- the gas-phase addition Mo((CH3)3CN)2Cl2 + SiH2Cl2 → Mo(SiH2ClNC(CH3)3)((CH3)3CN)Cl3: transition-state theory with Eckart tunneling on ωB97M-V//ωB97X-D3(BJ) (remark: not checked against measurements; part of the path wasn't followed, so the barrier may be higher; may be far slower at low pressure) decadic logarithm of the reaction rate constant in cm³ per molecule per second at 100 °C in the high-pressure limit -25.9, decadic logarithm of the reaction rate constant in cm³ per molecule per second at 200 °C in the high-pressure limit -23.9, decadic logarithm of the reaction rate constant in cm³ per molecule per second at 300 °C in the high-pressure limit -22.6, decadic logarithm of the reaction rate constant in cm³ per molecule per second at 400 °C in the high-pressure limit -21.6
- gas-phase abstraction Ru(C6H6)(chd) + Br → Ru(cyclo[CH2CHCHCHCHCH])(C6H6) + HBr, chd: 1,3-cyclohexadiene: transition-state theory with Eckart tunneling on PBE0-D3(BJ)//ωB97X-D3(BJ) (remark: not checked against measurements; overstated, as the saddle lies below the reactants; the pair may be trapped as a complex) decadic logarithm of the reaction rate constant in cm³ per molecule per second at 100 °C in the high-pressure limit -9.5, decadic logarithm of the reaction rate constant in cm³ per molecule per second at 200 °C in the high-pressure limit -9.5, decadic logarithm of the reaction rate constant in cm³ per molecule per second at 300 °C in the high-pressure limit -9.5, decadic logarithm of the reaction rate constant in cm³ per molecule per second at 400 °C in the high-pressure limit -9.6
- the gas-phase abstraction Ta(CH3O)5 + O → Ta(CH3O)4(HCHO) + OH: transition-state theory with Eckart tunneling on PBE0-D3(BJ)//ωB97X-D3(BJ) (remark: not checked against measurements; overstated, as the saddle lies below the reactants) decadic logarithm of the reaction rate constant in cm³ per molecule per second at 100 °C in the high-pressure limit -9.2, decadic logarithm of the reaction rate constant in cm³ per molecule per second at 200 °C in the high-pressure limit -9.2, decadic logarithm of the reaction rate constant in cm³ per molecule per second at 300 °C in the high-pressure limit -9.2, decadic logarithm of the reaction rate constant in cm³ per molecule per second at 400 °C in the high-pressure limit -9.2
- the gas-phase ligand exchange HfF4 + SiCl(CH3)3 → HfClF3 + SiF(CH3)3: transition-state theory with Eckart tunneling on ωB97M-V//ωB97X-D3(BJ) (remark: not checked against measurements) decadic logarithm of the reaction rate constant in cm³ per molecule per second at 100 °C in the high-pressure limit -18.4, decadic logarithm of the reaction rate constant in cm³ per molecule per second at 200 °C in the high-pressure limit -17.6, decadic logarithm of the reaction rate constant in cm³ per molecule per second at 300 °C in the high-pressure limit -17.0, decadic logarithm of the reaction rate constant in cm³ per molecule per second at 400 °C in the high-pressure limit -16.6
- gas-phase proton-transfer ligand exchange between Si(CH₃)₃(N(CH₃)₂) and CH₃CH₂OH forming Si(CH₃)₃(OCH₂CH₃) + HN(CH₃)₂: transition-state theory with Eckart tunneling on PW6B95-D3(BJ)//ωB97X-D3(BJ) (remark: the same calculation in ωB97M-V missed its lab check on rates) decadic logarithm of the reaction rate constant in cm³ per molecule per second at 100 °C in the high-pressure limit -26.9, decadic logarithm of the reaction rate constant in cm³ per molecule per second at 200 °C in the high-pressure limit -24.6, decadic logarithm of the reaction rate constant in cm³ per molecule per second at 300 °C in the high-pressure limit -23.1, decadic logarithm of the reaction rate constant in cm³ per molecule per second at 400 °C in the high-pressure limit -21.9
- homogeneous gas-phase protolytic reaction between AlH(CH₃)₂ and PH₃ producing AlH(CH₃)(PH₂) and CH₄: transition-state theory with Eckart tunneling on PW6B95-D3(BJ)//ωB97X-D3(BJ) (remark: the same calculation in ωB97M-V missed its lab check on rates) decadic logarithm of the reaction rate constant in cm³ per molecule per second at 100 °C in the high-pressure limit -24.6, decadic logarithm of the reaction rate constant in cm³ per molecule per second at 200 °C in the high-pressure limit -22.3, decadic logarithm of the reaction rate constant in cm³ per molecule per second at 300 °C in the high-pressure limit -20.7, decadic logarithm of the reaction rate constant in cm³ per molecule per second at 400 °C in the high-pressure limit -19.5
- abstraction SiH₂I₂(g) + GeH₃(g) → SiH₂I(g) + GeH₃I(g): transition-state theory with Eckart tunneling on ωB97M-V//ωB97X-D3(BJ) decadic logarithm of the reaction rate constant in cm³ per molecule per second at 100 °C in the high-pressure limit -17.5, decadic logarithm of the reaction rate constant in cm³ per molecule per second at 200 °C in the high-pressure limit -16.5, decadic logarithm of the reaction rate constant in cm³ per molecule per second at 300 °C in the high-pressure limit -15.9, decadic logarithm of the reaction rate constant in cm³ per molecule per second at 400 °C in the high-pressure limit -15.4
- gas-phase reaction Mo(N(CH3)2)4 + C6H5OH → Mo(OC6H5)(N(CH3)2)3 + HN(CH3)2, second reactant: a molecular model of a phenolic hydroxyl; surface modeled: an oxidised carbon mask, or a resist: transition-state theory with Eckart tunneling on r2SCAN-D4//ωB97X-D3(BJ) (remark: not checked against measurements; overstated, as the saddle lies below the reactants) decadic logarithm of the reaction rate constant in cm³ per molecule per second at 100 °C in the high-pressure limit -13.2, decadic logarithm of the reaction rate constant in cm³ per molecule per second at 200 °C in the high-pressure limit -13.7, decadic logarithm of the reaction rate constant in cm³ per molecule per second at 300 °C in the high-pressure limit -14.0, decadic logarithm of the reaction rate constant in cm³ per molecule per second at 400 °C in the high-pressure limit -14.3
- the gas-phase abstraction Zn(C2H5)2 + NH2 → Zn(CH3CH)(C2H5) + NH3: transition-state theory with Eckart tunneling on CCSD(T)//ωB97X-D3(BJ) (remark: this method's rates of abstraction were about tenfold off measurements; its basis overbinds saddles with such heavy atoms, so the barrier is probably too low) decadic logarithm of the reaction rate constant in cm³ per molecule per second at 100 °C in the high-pressure limit -15.5, decadic logarithm of the reaction rate constant in cm³ per molecule per second at 200 °C in the high-pressure limit -15.0, decadic logarithm of the reaction rate constant in cm³ per molecule per second at 300 °C in the high-pressure limit -14.6, decadic logarithm of the reaction rate constant in cm³ per molecule per second at 400 °C in the high-pressure limit -14.2
- gas-phase oxidative addition MoHCp(CO)2 + H2 → MoH3Cp(CO)2: transition-state theory with Eckart tunneling on PBE0-D3(BJ)//ωB97X-D3(BJ) (remark: the same calculation in ωB97M-V missed its lab check on rates; in ωB97M-V at 300 °C it's limited by collisions, so only an upper bound; overstated, as the saddle lies below the reactants; may be far slower at low pressure) decadic logarithm of the reaction rate constant in cm³ per molecule per second at 100 °C in the high-pressure limit -8.8, decadic logarithm of the reaction rate constant in cm³ per molecule per second at 200 °C in the high-pressure limit -8.8, decadic logarithm of the reaction rate constant in cm³ per molecule per second at 300 °C in the high-pressure limit -8.7, decadic logarithm of the reaction rate constant in cm³ per molecule per second at 400 °C in the high-pressure limit -8.7
- homogeneous gas-phase protolytic reaction between GaH₂F and H₂ producing GaH₃ and HF: transition-state theory with Eckart tunneling on r2SCAN-D4//ωB97X-D3(BJ) (remark: the same calculation in ωB97M-V missed its lab check on rates) decadic logarithm of the reaction rate constant in cm³ per molecule per second at 100 °C in the high-pressure limit -24.7, decadic logarithm of the reaction rate constant in cm³ per molecule per second at 200 °C in the high-pressure limit -22.0, decadic logarithm of the reaction rate constant in cm³ per molecule per second at 300 °C in the high-pressure limit -20.2, decadic logarithm of the reaction rate constant in cm³ per molecule per second at 400 °C in the high-pressure limit -18.9
- gas-phase addition Mo((CH3)3CN)2Cl2 + HI → Mo((CH3)3CNH)((CH3)3CN)Cl2I: transition-state theory with Eckart tunneling on ωB97M-V//ωB97X-D3(BJ) (remark: not checked against measurements; may be far slower at low pressure) decadic logarithm of the reaction rate constant in cm³ per molecule per second at 100 °C in the high-pressure limit -15.9, decadic logarithm of the reaction rate constant in cm³ per molecule per second at 200 °C in the high-pressure limit -15.5, decadic logarithm of the reaction rate constant in cm³ per molecule per second at 300 °C in the high-pressure limit -15.1, decadic logarithm of the reaction rate constant in cm³ per molecule per second at 400 °C in the high-pressure limit -14.9
- vapor-phase ligand metathesis of TaH₂Cl₃ with SiH₄ giving TaH₃Cl₂ and SiH₃Cl: transition-state theory with Eckart tunneling on CCSD(T)//ωB97X-D3(BJ) (remark: not checked against measurements; its basis overbinds saddles with such heavy atoms, so the barrier is probably too low) decadic logarithm of the reaction rate constant in cm³ per molecule per second at 100 °C in the high-pressure limit -24.5, decadic logarithm of the reaction rate constant in cm³ per molecule per second at 200 °C in the high-pressure limit -22.1, decadic logarithm of the reaction rate constant in cm³ per molecule per second at 300 °C in the high-pressure limit -20.6, decadic logarithm of the reaction rate constant in cm³ per molecule per second at 400 °C in the high-pressure limit -19.5
- homogeneous gas-phase protolytic reaction between RuF₅ and HCOOH producing Ru(HCOO)F₄ and HF: transition-state theory with Eckart tunneling on ωB97M-V//ωB97X-D3(BJ) (remark: this method missed its lab check on rates; overstated, as the saddle lies below the reactants) decadic logarithm of the reaction rate constant in cm³ per molecule per second at 100 °C in the high-pressure limit -9.4, decadic logarithm of the reaction rate constant in cm³ per molecule per second at 200 °C in the high-pressure limit -9.5, decadic logarithm of the reaction rate constant in cm³ per molecule per second at 300 °C in the high-pressure limit -10.0, decadic logarithm of the reaction rate constant in cm³ per molecule per second at 400 °C in the high-pressure limit -10.5
- homogeneous gas-phase protolytic reaction between SiH(CH₃)₃ and CH₃CH₂OH producing SiH(CH₃)₂(OCH₂CH₃) and CH₄: transition-state theory with Eckart tunneling on r2SCAN-D4//ωB97X-D3(BJ) (remark: the same calculation in ωB97M-V missed its lab check on rates) decadic logarithm of the reaction rate constant in cm³ per molecule per second at 100 °C in the high-pressure limit -36.8, decadic logarithm of the reaction rate constant in cm³ per molecule per second at 200 °C in the high-pressure limit -32.2, decadic logarithm of the reaction rate constant in cm³ per molecule per second at 300 °C in the high-pressure limit -29.1, decadic logarithm of the reaction rate constant in cm³ per molecule per second at 400 °C in the high-pressure limit -27.0
- vapor-phase ligand metathesis of SiHBr₃ with SiH₄ giving SiH₂Br₂ and SiH₃Br: transition-state theory with Eckart tunneling on PBE0-D3(BJ)//ωB97X-D3(BJ) (remark: not checked against measurements) decadic logarithm of the reaction rate constant in cm³ per molecule per second at 100 °C in the high-pressure limit -36.7, decadic logarithm of the reaction rate constant in cm³ per molecule per second at 200 °C in the high-pressure limit -31.6, decadic logarithm of the reaction rate constant in cm³ per molecule per second at 300 °C in the high-pressure limit -28.3, decadic logarithm of the reaction rate constant in cm³ per molecule per second at 400 °C in the high-pressure limit -25.9